First-principles data

| Crystal | Space group | Functional | Remark | Energy of mixing from PbSn2ZnS4 and PbSn2ZnSe4 in the Cm structure [meV/atom] |
|---|---|---|---|---|
| PbSn2ZnSe3S | P1 | sX-LDA | doubtful: it includes the strain energy of another functional's geometry | 7.704 |